r²SCAN predicts that fluorine at an interstitial site in ScHf6N8 (Fm-3m, cubic) has a binding energy E_b of one inserted F atom of 0.78 eV, a ΔV on adding one F atom of 8.6 Å^3 and a M_tot(host cell + one F atom) − M_tot(host cell) of 0.00 Bohr magnetons.

r²SCAN predicts that MgFe48Sn15 (Fmm2, orthorhombic) has a magnetization M of 1.99 μ_B/atom.

r2SCAN+D4 gives GeSi2As3 (C2/m, monoclinic) a calculated bandgap energy of 0.97 eV.

r²SCAN predicts that GdMoC2 (Pnma, orthorhombic) (remark: the magnetic order is undecided) has a maximum magnetic moment on an individual atom of 6.91 Bohr magnetons, a saturation magnetisation μ_0M_s of 0.00 T, an abs((N_↑ − N_↓)/(N_↑ + N_↓)) at E_F of 0.00 % and a ferromagnetic stabilization energy relative to the lowest competing magnetic order of -4 meV per magnetic atom.